{"compound": "zinc-blende gallium(III) arsenide", "system": "beryllium–vacancy defect pair (Be(Ga)–V(Ga)), Cs geometry, charge q = -1", "method": "HSE06 at r2SCAN's lattice", "remark": "the ground state's spin is unsure", "mean distance from Be to 4 As neighbours (for the defect's Be, 64-site cell, one k-point) [Å]": 2.281}